First-principles data

In6P3SbAs2 (P31m) | PET-OMAD-S+D3(BJ) (machine-learned potential) | K_0: 61 GPa
ordered BiSI0.75Cl0.25 (Pm) | SevenNet-0+D3(BJ) (machine-learned potential) | K_0: 22 GPa
Al2In4P2As3Sb (P1) | PET-MAD-S 1.6 (machine-learned potential) | K_0: 60 GPa
ZrTiNbN3 (Imm2) | PET-OMAD-S (machine-learned potential) | K_0: 262 GPa
ordered Sb2S1.5Te1.5 (C2/m) | PET-OMAD-S (machine-learned potential) | K_0: 27 GPa
Mg3ZnSi4O12 (C2) | SevenNet-0 (machine-learned potential) | K_0: 96 GPa
Y2BiSb3O8Br2 (I4mm) | MACE-MPA-0+D3(BJ) (machine-learned potential) | K_0: 90 GPa
MnFeNi (Pmmm) | MEAM (force field) | K_0: 166 GPa